DFT results

Calculations on a Zn atom (bonded to 4 O; 3.68 Å from the defect) at interstitial H (charge -1; as H on metal; nearest metals Zn at 1.6 Å, Zn at 1.7 Å, Zn at 2.5 Å, Zn at 3.0 Å and Ga at 3.0 Å) in amorphous Ga-Zn-O with Ga:Zn = 1:5 with LAK on r2SCAN geometries (remark: such values missed their lab check; a learned potential made the glass; usually not the lowest form at this charge; includes a lasting rearrangement of the glass) yield a C_Q(⁶⁷Zn) of -34.4 MHz.